ZrPt2Se4Te2 (space group P3m1), Sc-for-Zr substitution (Sc_Zr), 1 out of 4 / rVV10 / DOS near EF (about ±0.4 eV): 0.239 states/eV per atom
RuPt (space group C2/m), Zn-for-Pt substitution (Zn_Pt), 1 out of 18 / BEEF-vdW / DOS near EF (about ±0.4 eV): 0.997 states/eV per atom
InGa2AlAs4 (space group C2/m), neutral As-on-Ga antisite, 32-atom cell / GGA-PBEsol / DOS near EF (about ±0.4 eV): 0.375 states/eV per atom
Ba4Mg3Ag (space group P4/mmm) / r²SCAN / DOS near EF (about ±0.4 eV): 0.917 states/eV per atom
Ti2TaSn (space group P4_2/mmc) / OFR2 / DOS near EF (about ±0.4 eV): 1.377 states/eV per atom
Au4Ag4GaSn15 (space group P1) / HSE06 / DOS near EF (about ±0.4 eV): 0.379 states/eV per atom
La3Pd2Pt2Ga4 (space group Immm) / HSE06 / DOS near EF (about ±0.4 eV): 0.557 states/eV per atom / energy relative to the composition-weighted average of La3Pd4Ga4 and La3Pt4Ga4 in their Immm forms: -24.90 meV per atom
CuZnO2 (space group P3m1), Bi-for-Cu substitution (Bi_Cu), 11.1% Bi-doped / MS2 / DOS near EF (about ±0.4 eV): 0.608 states/eV per atom
Sr2Pd4Sn3As (space group P-4m2), Au-for-Pd substitution (Au_Pd) (site 3 of 3), 1 out of 16 / BEEF-vdW / DOS near EF (about ±0.4 eV): 0.486 states/eV per atom
SnNi3S2Se2 (space group C2) / r²SCAN / DOS near EF (about ±0.4 eV): 0.759 states/eV per atom
YRuAl11 (space group C2/m), Lu-for-Y substitution (Lu_Y), 1 out of 4 / SOGGA / DOS near EF (about ±0.4 eV): 0.419 states/eV per atom
Ba4Pd3 (space group I-43d), neutral Pd monovacancy (V_Pd), cell size N_atoms = 28 / HISS / DOS near EF (about ±0.4 eV): 0.501 states/eV per atom
Hf2Zr2TiN5 (space group I4mm) / GGA-PBEsol / DOS near EF (about ±0.4 eV): 0.357 states/eV per atom
NiRu3Co4Si3Ge (space group Pm) / HSE06 / DOS near EF (about ±0.4 eV): 0.333 states/eV per atom
HfNbZn2 (space group P4/mmm), neutral Hf monovacancy (V_Hf), cell size N_atoms = 32 / r²SCAN / DOS near EF (about ±0.4 eV): 0.646 states/eV per atom
MoSi2-type Ti2Pd (space group I4/mmm), Sc substituting for Ti, 1 in 18 / HSE12 / DOS near EF (about ±0.4 eV): 0.474 states/eV per atom